Computed values

compound & theory & static dielectric constant ε$_{s}$ (AMSET input) & effective polar phonon energy [meV] \\
\hline
3R-zirconium dichloride & phonons at Γ and the response to a field (r2SCAN+rVV10) & 9.3 & 39 \\